Calculated properties

compound & space group & case & method & remark & result \\
\hline
Ge cluster model Ge(OH)F$_2$-GeH$_3$ undergoing Ge-Ge oxidation by HO$_2$⁻ in water & - & 3 more waters included explicitly, 1 mol dm⁻³ etchant, oxidation proceeds stepwise & ωB97M-V/C-PCM//B3LYP-D4 & this method missed its lab check; B3LYP-D4 and ωB97M-V disagree, so the saddle may be misplaced; probably too high, as this functional overestimates saddles with a long O-O bond; ωB97M-V's barriers for Ge and SiGe are far above those from measured etch rates & overall free-energy barrier ΔG‡ (25 °C, largest climb from the reactants or any earlier minimum, even an off-pathway one) 87.0 kJ/mol; common logarithm of the transition-state theory (TST) rate per bond per second in 1 molar etchant at 25 °C -2.5 \\
Ruddlesden-Popper Sr5Ti4O13 with 1 Al for Ti and 1 Nb for Ti in 2 formula units & - & lowest arrangement found, stress-free, space group C2, the ideal Ruddlesden-Popper cell's axes a ≤ b, single domain at 0 K and fixed strain & r2SCAN+rVV10 with PBEsol's Born charges and ε∞ & this method missed its lab check & isotropic average of the static dielectric tensor 102; zero-frequency relative permittivity along a 136; b-axis static k value 137; zero-frequency relative permittivity for E ∥ c 32.4 \\
α-quartz SiO2 & P3221 & Te on O's site, charge +1, spin 1/2, about C1 symmetry, nucleus: O with 2 Si at 1.63 Å, 3.11 Å from the atom with the most spin & r2SCAN on HSE06 geometries & - & nuclear quadrupole coupling constant of ¹⁷O -4.92 MHz; spin-up minus spin-down electron count in the atom's Voronoi cell 0.054 electrons \\
cubic Ba1 F2 & Fm$\bar{3}$m, cubic & CaF2-type, under uniaxial tensile stress along [111] & PBEsol & - & true stress σ at a tensile strain of 1% 0.68 GPa; true stress σ at a tensile strain of 2.5% 1.66 GPa; true stress σ at a tensile strain of 5% 3.13 GPa; true stress σ at a tensile strain of 7.5% 4.29 GPa; true stress σ at a tensile strain of 10% 5.12 GPa; true stress σ at a tensile strain of 12.5% 5.55 GPa \\
aqueous-phase ligand substitution step [TiO(H$_2$O)$_5$]²⁺ + C$_2$H$_4$O$_3$ ⇄ [Ti(C$_2$H$_3$O$_3$)(OH)(H$_2$O)$_4$]²⁺ + H$_2$O & - & ligand, in any protonation state: glycolate & ωB97M-V/SMD//B3LYP-D4 with 12 explicit outer waters plus a DLPNO-CCSD(T) correction found without them & not checked against measurements, and ωB97M-V/SMD's mean absolute error on binding constants is 2.5 log units & base-10 logarithm of the equilibrium constant at 25 °C -6.2 \\
diamond cubic Si & Fd-3m & Sb on Si's site next to Te on Si's site, in its lowest form at each charge & HSE06 & - & ΔE$_f$ (q = 0) at a hydrostatic volume change ΔV/V$_0$ = -1.5% 199 meV; ΔE$_f$ (q = 0) at a hydrostatic volume change ΔV/V$_0$ = +1.5% -197 meV; change in defect formation energy at -2% biaxial strain in the (001) plane, most favorable orientation, charge state 0 266 meV; formation energy at -1% strain under [110] uniaxial stress relative to the unstrained crystal, charge state 0, energetically most favourable orientation 51 meV; formation energy at +1% strain under [110] uniaxial stress relative to the unstrained crystal, charge state 0, energetically most favourable orientation -103 meV \\
amorphous In-Zn oxide (In:Zn = 2:1) & - & O atom (bonded to 4 In; 3.62 Å from the defect) at an O vacancy holding two H (charge +2; as one H on metal and a hydroxyl; the missing O was bonded to 1 In and 2 Zn; nearest metals Zn at 1.7 Å, In at 2.1 Å, Zn at 2.5 Å, In at 3.4 Å and In at 3.5 Å) & r2SCAN & such values missed their lab check; a learned potential made the glass & nuclear quadrupole coupling constant C_Q of ¹⁷O 2.33 MHz; quadrupolar asymmetry parameter η$_Q$ 0.41 \\
amorphous Ga$_2$O$_3$ & - & Ga atom (bonded to 4 O; 3.25 Å from the defect) at interstitial H (charge +1; as a hydroxyl; nearest metals Ga at 2.4 Å, Ga at 2.5 Å, Ga at 3.0 Å, Ga at 3.1 Å and Ga at 3.2 Å) & r2SCAN & such values missed their lab check; a learned potential made the glass & nuclear quadrupole coupling constant C_Q of ⁷¹Ga 11.1 MHz; quadrupolar asymmetry parameter η$_Q$ 0.15 \\
amorphous In-Ga-Zn oxide (In:Ga:Zn = 10:1:1) & - & Ga atom (bonded to 4 O; 2.87 Å from the defect) at interstitial H (charge -1; as H on metal; nearest metals In at 1.9 Å, In at 2.2 Å, Ga at 2.9 Å, Zn at 2.9 Å and In at 3.1 Å) & r2SCAN & such values missed their lab check; a learned potential made the glass; usually not the lowest form at this charge & nuclear quadrupole coupling constant C_Q of ⁷¹Ga -17.3 MHz; quadrupolar asymmetry parameter η$_Q$ 0.71 \\
pristine Mo(110) slab & - & band of the skeletal bend at N bonded to two C and two Mo (mixed with the rock of CH3 bonded to N; the higher in wavenumber of 2 such; one mode per cell) at the reacting site after the step SiMe3(NMe2) → SiMe3* + NMe2*, cell covering 1.1 square nanometres & PBEsol & not checked against measurements; the product may have lower forms & IR intensity per cell from the dynamic dipole normal to the surface 0.0 km/mol \\
amorphous ternary oxide containing gallium and zinc in a mole ratio of 1 to 1 & - & O atom (neighbours Ga at 1.88 Å (which has 4 O), Zn at 1.93 Å (4 O), Ga at 1.96 Å (5 O)), undefected host, quenched structure no. 1, broadening width 1 eV, energies corrected to reproduce the experimental peak in ZnO & r2SCAN with a full core hole & not checked against measurements; a learned potential made the glass & peak absorption cross section at the oxygen K edge (1st peak out of 4) 1.26 Mb; σ$_{abs}$ at O K-edge peak 2 of 4 1.02 Mb; oxygen K-edge X-ray absorption cross section at peak 3 of 4 0.52 Mb; oxygen K-edge X-ray absorption cross section at peak 4 of 4 0.46 Mb \\
TaN(100) (cubic, clean, distorted) & - & surface Ta atom (bonded to 5 N, and to O of the adsorbate; 0.2 Å below the adsorbate-free surface's top heavy atom) beside intact adsorbed MoOCl4, adsorbed at a surface density of 0.65 × 10¹⁴ per cm² & PBEsol ΔSCF on r2SCAN+rVV10 geometries & its lab check passed, but had no case like this; the thin slab distorts; the surface is metastable, as it has a lower form; partly dissociated, with a bond stretched by over 18%; the slab is probably too thin, so it may be 0.4 eV off; at best metastable, as a reacted form is lower & ΔBE(Ta 4f7/2) vs. the substrate peak 0.09 eV \\
β-Si3N4(0001) with 6.0 NH2 and 6.0 NH per nm² & - & band of the rock of NH2 bonded to Si (mixed with the motion of the slab's own bonds; one mode per cell) at the reacting site before the step N-Hf(NH2)(NMe2)2* + NH3 → N-Hf(NH2)2(NMe2)* + HNMe2 (earlier: Hf(NMe2)4 binds at N-H and loses NMe2 as HNMe2, then NH3 replaces the grafted group's NMe2 with NH2, releasing HNMe2), 1.5 nm² cell & r2SCAN+rVV10 & such values missed their lab check in r2SCAN+rVV10 & harmonic vibrational wavenumber ν̃ 952 cm-1 \\
reaction NiCp(NO)* + O* → Ni(NO)* + cyclo[CH(O)CHCHCHCH]* on Ni(111) & - & - & harmonic transition-state theory on optB88-vdW//rev-vdW-DF2 & the same calculation in rev-vdW-DF2 missed its lab check on barriers; a ligand is bound by another atom than usual; the barrier may be too low, as DFT didn't follow the whole path; only an estimate, as no saddle converged & log10(k$_{rev}$/s⁻¹) at 300 °C, per site at unit coverages 4.7 \\
rutile SnO$_2$ & P4$_2$/mnm, tetragonal & Ni interstitial, q = +2, 2 unpaired spins & PBEsol & - & nearest-neighbor Ni–O distance (2 O atoms) 1.91 angstrom; force constant k of the Ni–O stretch (2 nearest O atoms) 10.5 eV/Å²; distance from Ni to each of its 3rd to 6th closest O neighbors 2.14 angstrom; spring constant for stretching between nickel and the 3rd to 6th closest oxygen atoms 1.7 eV/Å²; nearest-neighbor Ni–Sn distance (2 Sn atoms) 2.63 angstrom; force constant k of the Ni–Sn stretch (2 nearest Sn atoms) 5.4 eV/Å² \\
aqueous cleavage of the Ti-N bond of Ti(NH2)3-NHTi(NH2)3 (a cluster model of a nitrogen-rich nitride of Ti) by HO2⁻ (keeping its O-O bond) & - & with 3 extra explicit water molecules and 1 M etchant, route where the new group first attaches to the metal & ωB97M-V/SMD//B3LYP-D4 & this method missed its lab check; in ωB97M-V/SMD it lies below a neighboring minimum, so is no barrier from that side; includes the metal's uptake of water; the metal may hold too few waters; forms with a further bridge, which can be much lower, were left out & Gibbs free energy of the second transition state (H transfer) relative to the separated reactants at 25 °C -307.8 kJ/mol \\
NiSi2 & Fm-3m & fluorite-type structure, in tension along [111], other stresses relaxed & r2SCAN & - & bond length d of the most stretched Si–Si pair at a tensile strain of 0% 2.692 angstrom; bond length d of the most stretched Si–Si pair at a tensile strain of 1% 2.707 angstrom; bond length d of the most stretched Si–Si pair at a tensile strain of 2.5% 2.731 angstrom; bond length d of the most stretched Si–Si pair at a tensile strain of 5% 2.779 angstrom; bond length d of the most stretched Si–Si pair at a tensile strain of 7.5% 2.831 angstrom; bond length d of the most stretched Si–Si pair at a tensile strain of 10% 2.891 angstrom \\
cubic N1 Nb1 & Fm$\bar{3}$m, cubic & stretched equally in all directions within (100), thickness unconstrained & r2SCAN & in r2SCAN the structure is unstable, or nearly so, even before it's strained & true stress averaged over the two in-plane directions at ε$_{biax}$ = 12% 38.9 GPa; true stress averaged over the two in-plane directions at ε$_{biax}$ = 14% 39.6 GPa; true stress averaged over the two in-plane directions at ε$_{biax}$ = 16% 38.9 GPa; true stress averaged over the two in-plane directions at ε$_{biax}$ = 18% 38.0 GPa \\
solution-phase reaction H$_2$O + GeH(GeH$_3$)(SiH$_3$)$_2$ → H$_2$ + Ge(OH)(GeH$_3$)(SiH$_3$)$_2$ (solvent: water) & - & undissociated solutes at 1 mol L⁻¹ in pure water, no explicit solvent molecules & r2SCAN-D4/SMD//B3LYP-D4 & checked against only a few measurements & change in Gibbs energy on reaction at 25 °C 8.5 kJ/mol \\
amorphous In-Ga-Zn-O (In:Ga:Zn = 1:4:1) & - & O atom (bonded to 2 Ga and 1 Zn; 2.62 Å from the defect) at an O vacancy holding two H (charge 0; as two H on metals; the missing O was bonded to 2 Ga and 1 Zn; nearest metals Ga at 1.8 Å, Ga at 2.4 Å, Zn at 2.6 Å, Ga at 3.0 Å and Ga at 3.6 Å) & LAK on r2SCAN geometries & such values missed their lab check; a learned potential made the glass; includes a lasting rearrangement of the glass & nuclear quadrupole coupling constant C_Q of ¹⁷O 5.15 MHz \\
fluorinated α-Al$_2$O$_3$(0001) with 15.3 F/nm² & - & reaction Al(SCH3)* + F* + CH3SH(g) → Al(SCH3)2* + HF(g) at a top Al atom (originally bonded to 3 O and 3 F), simulation cell with a 1.37 nm² cross-section parallel to the surface & rev-vdW-DF2//r2SCAN+rVV10 & not checked against measurements; a state may be metastable & reaction energy of ligand uptake 1.89 eV \\
orthorhombic Si1 Ti1 & Pnma, orthorhombic & diffusion of interstitial Mo, lattice constants b < c < a & r2SCAN & not checked against measurements & migration energy along [010] 0.78 eV; activation energy for migration in three dimensions 1.14 eV; highest saddle-point energy along the Mo diffusion path relative to bulk Mo 6.25 eV; energy cost of the true interstitial over the most stable form, where it replaces a host atom on its site 0.15 eV; E$_m$ for the direct interstitial mechanism, solute never residing on a host site 0.62 eV \\
amorphous ternary oxide containing gallium and zinc in a mole ratio of 5 to 1 & - & Ga atom (bonded to 4 O; 3.85 Å from the defect) at an O vacancy (charge +2; the missing O was bonded to 2 Ga and 1 Zn; nearest metals Ga at 2.1 Å, Ga at 2.5 Å, Zn at 2.6 Å, Ga at 2.9 Å and Ga at 3.3 Å) & r2SCAN & such values missed their lab check; a learned potential made the glass; includes a lasting rearrangement of the glass & nuclear quadrupole coupling constant C_Q of ⁷¹Ga 26.3 MHz; quadrupolar asymmetry parameter η$_Q$ 0.47 \\
antiparallel-stacked bilayer CdI$_2$ (AbC CbA) & - & stacking notation starts at the bottom, capitals mark anions & HSE06-D3(BJ) on r2SCAN+rVV10 geometries & not checked against measurements; sensitive to the layer spacing, which this method didn't relax & total energy relative to the AbC AcB stacking 110.03 meV per unit cell \\
orthorhombic ordered Mg$_{0.5}$Zn$_{0.5}$O & Pmc2$_1$, orthorhombic & substitutional Ba on the Zn site, alloy with ordered site occupancies & HSE06 & - & nearest-neighbour Ba–O distance, charge state +1 2.39 angstrom; off-center distance of the Ba dopant, charge state +1 0.24 angstrom; nearest-neighbour Ba–O distance, charge state 0 2.41 angstrom; off-center distance of the Ba dopant, charge state 0 0.04 angstrom \\
near-interface O vacancy in HfO$_2$/Si(001) & - & 6.5 Å into the amorphous HfO2 from interface 1, the upper (001) face of Si against HfO2, total charge 0, reaction: the O vacancy + H2 → 2 H on its cations & RPBE & one path at one site in one model; the start was held apart, and is no minimum; the H2 is bound to the site; not checked against measurements & energy change from the isolated neutral site and gaseous H$_2$ to the initial state 1.05 eV \\
clean (110) facet of RuAl & - & ordered monolayer of the carboxylic acid C7H5F9O2 (R-COOH → RCOO* + ½ H2, R = 1H,1H,2H,2H-perfluorohexyl), Γ = 2.28 molecules nm⁻², 2/cell & optB88-vdW on rev-vdW-DF2 geometries & this kind of calculation missed its lab check; r2SCAN+rVV10's magnetism here may be an artefact; such changes were mostly too negative; noisy by about 0.05 eV & work function shift relative to the uncoated surface -0.07 eV \\
amorphous ternary oxide containing indium and gallium in a mole ratio of 1 to 5 & - & In atom (bonded to 5 O; 3.94 Å from the defect) at an O vacancy holding two H (charge 0; as two H on metals; the missing O was bonded to 3 Ga; nearest metals Ga at 1.9 Å, Ga at 2.0 Å, Ga at 2.1 Å, Ga at 3.7 Å and Ga at 3.9 Å) & LAK on r2SCAN geometries & such values missed their lab check, which had only other elements; a learned potential made the glass & indium-115 quadrupolar coupling C_Q 100 MHz \\
C migration in bulk Ir & - & - & rev-vdW-DF2 & the same calculation in r2SCAN missed its lab check & interstitial C hop barrier 1.57 eV \\
additional S atom in a-TiN & - & in one cell, at the highest saddle of the easiest endless path, with nearby atoms N 1.66, Ti 2.29, Ti 2.35, Ti 2.47, Ti 2.82 Å away, without zero-point energy & PBEsol on rescaled r2SCAN geometries & not checked against measurements; a site's energy may be too low, if the glass itself settled; a most stable site has a host atom moved to another place, and a lower one may have been missed; one hop may have a higher saddle; for H in metallic glasses such barriers are mostly above the measured ones; a learned potential made the glass & E$_a$ for diffusion 5.00 eV \\
amorphous ternary oxide containing indium and zinc in a mole ratio of 1 to 1 & - & O atom (bonded to 2 In and 2 Zn; 2.93 Å from the defect) at interstitial H (charge +1; as a hydroxyl; nearest metals Zn at 2.3 Å, Zn at 2.3 Å, Zn at 2.6 Å, In at 2.6 Å and In at 2.8 Å) & HSE06 on r2SCAN geometries & such values missed their lab check; a learned potential made the glass & nuclear quadrupole coupling constant C_Q of ¹⁷O 2.88 MHz \\
single iridium adatom on silver (111) subjected to 3% in-plane biaxial compression & - & - & PBEsol & not checked against measurements; functionals disagree on its spin & E$_a$ for hopping along the fast-diffusion direction 0.096 eV \\